Computed values

transition-state theory on r2SCAN+rVV10 run on hydroxylated α-cristobalite SiO2(101) with 4.9 single silanols per nm², reaction O-GeMe3* + O3 → O-GeMe2(OOOMe)* (oxidant's insertion; following O-H* + GeMe4 → O-GeMe3* + CH4; the grafted Ge is bonded to one O of the surface), 1.63 nm² slab cell (remark: not checked against measurements; one determinant describes ozone poorly) finished: decadic logarithm of the rate per available site in 1/s, from the gas phase over the barrier, at 1 Torr and 100 °C = -6.8, decadic logarithm of the rate per available site in 1/s, from the gas phase over the barrier, at 1 Torr and 200 °C = -5.0, decadic logarithm of the rate per available site in 1/s, from the gas phase over the barrier, at 1 Torr and 300 °C = -3.8, decadic logarithm of the rate per available site in 1/s, from the gas phase over the barrier, at 1 Torr and 400 °C = -2.9, common logarithm of the rate constant in s⁻¹ for the adsorbed reactant to cross the barrier at 100 °C = -0.2, common logarithm of the rate constant in s⁻¹ for the adsorbed reactant to cross the barrier at 200 °C = 2.2
transition-state theory on r2SCAN+rVV10 run on bare Ge(111), with adatoms and rest atoms (2×2), etch step COF2(g) → COF (on 1 Ge) + F (on 1 Ge) (COF2 breaking its C-F bond), periodic slab with a lateral area of 1.66 nm² (remark: not checked against measurements; other bonds change too) finished: log base 10 of the number of barrier crossings per second per open site from the gas at 25 °C and 1 Torr = 2.5, log base 10 of the number of barrier crossings per second per open site from the gas at 250 °C and 1 Torr = 2.0, log base 10 of the number of barrier crossings per second per open site from the gas at 600 °C and 1 Torr = 2.0
transition-state theory on HSE06-D3(BJ)//r2SCAN+rVV10 run on β-Si3N4(0001) with 6.0 NH2 and 6.0 NH per nm², reaction N-SiH2(NHtBu)* + N → N-SiH(NHtBu)* + NH (hydrogen abstraction by a radical; following N-H* + SiH2(NHtBu)2 → N-SiH2(NHtBu)* + tBuNH2; the grafted Si is bonded to one NH of the surface), 1.50 nm² cell (remark: not checked against measurements) finished: decadic logarithm of the rate of passage over the barrier (s⁻¹ per empty site) starting from gas at 1 Torr and 100 °C = 1.4, decadic logarithm of the rate of passage over the barrier (s⁻¹ per empty site) starting from gas at 1 Torr and 200 °C = 2.2, decadic logarithm of the rate of passage over the barrier (s⁻¹ per empty site) starting from gas at 1 Torr and 300 °C = 2.7, decadic logarithm of the rate of passage over the barrier (s⁻¹ per empty site) starting from gas at 1 Torr and 400 °C = 3.1, lg(k/s⁻¹) for passage over the barrier from the adsorbed state at 100 °C = 7.6